Calculated properties

Calculations on a single Co adatom on Cu(100) with Pd in a quarter of its top layer with transition-state theory on PBEsol with r²SCAN+rVV10's prefactor (remark: not checked against measurements; the added element's arrangement is assumed; the prefactor is assumed, and may be tenfold off) yield a site-exchange rate per path with a top-layer atom, 25 °C of 0.53 s⁻¹, a site-exchange rate per path with a top-layer atom, 100 °C of 200 s⁻¹, a site-exchange rate per path with a top-layer atom, 250 °C of 180000 s⁻¹ and a site-exchange rate per path with a top-layer atom, 400 °C of 7.7e+06 s⁻¹.